DFT results

- C₁₂H₃₂Br₂CuO₁₀ (P1̄, no. 2): r2SCAN+rVV10 V/N 8.9 Å³ per atom
- SrCu₃P₂ (C2/m, no. 12): DFT-r2SCAN σ_abs/V for a small spherical nanoparticle in water at λ = 400–700 nm 13 μm²/μm³, σ_abs/V for a small spherical nanoparticle in water at λ = 700–1350 nm 6.2 μm²/μm³
- TaFe₂Pd₉ (P4/mmm, no. 123): DFT-r2SCAN V/N 14.7 Å³ per atom
- HfTiCo₂Sb₂ (Pm, no. 6): DFT-r2SCAN computed lowest direct bandgap including spin-orbit interaction 1.24 eV
- Ca₃PdAl₃Si₂ (P6̄2m, no. 189): DFT-r2SCAN principal EFG component V_zz at the Ca site -0.46 ×10²¹ V/m², Ca quadrupolar asymmetry parameter η_Q 0.46, Ca quadrupolar coupling magnitude 0.449 MHz, highest-frequency Ca NQR line 0.094 MHz, principal EFG component V_zz at the Pd site 0.57 ×10²¹ V/m², Pd quadrupolar asymmetry parameter η_Q 0.00
- Rb2LiIrF6 (Fm-3m): DFT-r2SCAN computed lowest direct bandgap including spin-orbit interaction 2.59 eV
- RbBiIF₃ (C2/m, no. 12): r2SCAN shifted to the HSE06 gap refractive index at 589 nm at 12° to the c axis 1.90, index of refraction at 12° to the a-axis for a wavelength of 589 nm 1.96, real part of the refractive index for E ∥ b at 589 nm 2.03
- Pb₂BiInS₅ (Cmc2₁, no. 36): r2SCAN+rVV10 computed lowest direct bandgap including spin-orbit interaction 1.28 eV